Ba1 Ge3 Ru1 in I4mm by r²SCAN → density 7.07 g/cm³, energy above competing phases 120 meV/atom, cohesive energy 4.39 eV/atom, states at Fermi level 0.54 per eV per atom
Co1 Li2 Si3 in P6_3/mmc by r²SCAN → calculated band gap 0.0 eV
Ac8 Ba1 Ga8 O48 Sr7 Ti8 in F-43m, gap: own, wavelength: 266, thickness: 500 by r2SCAN with independent particles and PBE0's gap, where absorption reaches 1 per μm → photon energy at which absorption reaches 1 per μm 5.76 eV
SiPF7 in Pmn21, (010) surface by r2SCAN+rVV10 → surface energy 0.1 J/m²